Simulation summary

Ti3PtZn2 (P-3m1, #164)
functional: SOGGA11
density of states within about 0.2 eV of the Fermi level: 1.310 states/eV per atom

MnFe2Co3 (P4/mmm, #123)
functional: TM
density of states within about 0.2 eV of the Fermi level: 0.280 states/eV per atom
spin polarisation near the Fermi level: 40.90 %
largest spin moment on one atom: 3.213 μB

Ga3Sn (Pm-3m, #221)
functional: PBEsol
remark: doubtful
density of states within about 0.2 eV of the Fermi level: 0.362 states/eV per atom
mean Fermi velocity: 13.31 10⁵ m/s

tantalum digermanide (P6_222, #180)
functional: HSEsol
density of states within about 0.2 eV of the Fermi level: 0.306 states/eV per atom

Ba2Ni3Ga (Pmm2, #25)
functional: optB88-vdW
density of states within about 0.2 eV of the Fermi level: 0.837 states/eV per atom

lead dioxide (C2/m, #12), +3% uniaxial strain along [010]
functional: LAK
density of states within about 0.2 eV of the Fermi level: 0.148 states/eV per atom

VPt2S3Se3 (P3m1, #156)
functional: LDA (VWN)
density of states within about 0.2 eV of the Fermi level: 0.322 states/eV per atom
spin polarisation near the Fermi level: 66.82 %
largest spin moment on one atom: 1.228 μB

CaPtGe (Imm2, #44), at 1.5 GPa
functional: optPBE-vdW
density of states within about 0.2 eV of the Fermi level: 0.365 states/eV per atom

Si3C (P6_3mc, #186), on the lattice of Ge3C
functional: rev-vdW-DF2
density of states within about 0.2 eV of the Fermi level: 0.073 states/eV per atom

ZrRh2Li (P4/mmm, #123), +2.4% shear strain between [110] and [001]
functional: r2SCAN
density of states within about 0.2 eV of the Fermi level: 0.432 states/eV per atom
mean Fermi velocity: 5.337 10⁵ m/s
energy relative to the unstrained cell: 1.767 meV/atom
shear stress: 1.586 GPa

MoCoSi (P-62m, #189)
functional: HISS
remark: doubtful: the average over energy may be far from the value at the Fermi level itself, and can even change the other way
density of states within about 0.2 eV of the Fermi level: 0.355 states/eV per atom

2H-TaSe2 (P63/mmc), +0.8% uniaxial strain along [1-100]
functional: rVV10
density of states within about 0.2 eV of the Fermi level: 0.869 states/eV per atom
energy relative to the unstrained cell: 0.567 meV/atom
uniaxial stress, positive in tension: 0.990 GPa